Q: What does r2SCAN+rVV10 give for tetragonal YZrSb [#129] (remark: doubtful: it includes the strain energy of another functional's geometry)?
A: The formation enthalpy is -1.0 eV atom⁻¹.

Task: estimate the HSE06 result for tetragonal ordered Sc0.4In0.2Al0.4N [#107].
Answer: formation enthalpy -1.1 eV atom⁻¹

Q: What does optB88-vdW give for Nb4GaC2P [P-6m2]?
A: The formation enthalpy is -0.7 eV atom⁻¹.

Q: What does r2SCAN give for orthorhombic Cs2CaTe2 [#72]?
A: The formation enthalpy is -1.5 eV atom⁻¹.

Q: What does PBEsol give for cubic CaZrF6 [Fm-3m]?
A: The formation enthalpy is -3.9 eV atom⁻¹.

Q: What does r2SCAN+SOC give for TiRu2Pt2Al3 [P4mm]?
A: The formation enthalpy is -0.9 eV atom⁻¹.

Q: What does r2SCAN+D4 give for orthorhombic SiTe2 [#72]?
A: The formation enthalpy is -0.1 eV atom⁻¹.

Q: What does LDA give for CsGaSe2 [C2] (remark: doubtful)?
A: The formation enthalpy is -1.0 eV atom⁻¹.

Task: estimate the LDA result for orthorhombic Ti4ZnPd [#65] (remark: doubtful: it includes the strain energy of another functional's geometry).
Answer: formation enthalpy -0.3 eV atom⁻¹

Task: estimate the r2SCAN result for CsLaTl2I6 [R3].
Answer: formation enthalpy -1.5 eV atom⁻¹

Q: What does optPBE-vdW give for hexagonal TaAu2 [#194]?
A: The formation enthalpy is 0.1 eV atom⁻¹.

Q: What does AM05+SOC give for rhombohedral ordered HgSi0.25Ge0.75 [#160] (remark: doubtful: it includes the strain energy of another functional's geometry)?
A: The formation enthalpy is 0.2 eV atom⁻¹.